Formula	System	Method	Al-Br distance (bond that the reaction forms) [Å]	Al-Br Mayer bond order (bond that the reaction forms)
the product complex of the gas-phase ligand exchange BHBr2 + AlH3 → BH2Br + AlH2Br	singlet	ωB97X-D3(BJ)	2.24	1.19